First-principles data

diamond-cubic Ge in Fd-3m, Sb on Ge's site next to a vacancy of Ge, at the measured lattice, charge -2, spin 1/2, about Cs symmetry by HSE06 (remark: probably depends on the cell's size) -> net unpaired spin on all germanium atoms combined 0.99 electrons, net unpaired spin on all antimony atoms combined 0.01 electrons
zinc-blende Si₀.₅Ge₀.₅ in F4̄3m, cubic, point defect Pd_Si, ordered alloy, q = -1, S = 1/2, approximately C1 symmetry by DD-PBE0 on HSE06 geometries (remark: not the lowest state that a search found; the ground state is unsure; sensitive to the k-mesh) -> net unpaired spin on all germanium atoms combined 0.49 electrons, net unpaired spin on all palladium atoms combined 0.21 electrons, net unpaired spin on all silicon atoms combined 0.30 electrons
cubic Y₂O₃ in Ia3̄, cubic, (Ge_Y + Ge_Y) complex, q = -1, S = 1/2, 6-fold and 6-fold coordinated Y sites with mean O–Y distances of 2.28 and 2.28 Å, approximate C1 symmetry by PBEsol on HSE06 geometries (remark: this charge is never the stable one) -> net unpaired spin on all germanium atoms combined 0.45 electrons, net unpaired spin on all oxygen atoms combined 0.51 electrons, net unpaired spin on all yttrium atoms combined 0.04 electrons
tetragonal GeO₂, (N_O + N_O) complex, spin-1/2 center with charge +1 and roughly C1 symmetry by PBEsol on HSE06 geometries (remark: this charge is never the stable one) -> net unpaired spin on all germanium atoms combined 0.04 electrons, net unpaired spin on all nitrogen atoms combined 0.72 electrons, net unpaired spin on all oxygen atoms combined 0.23 electrons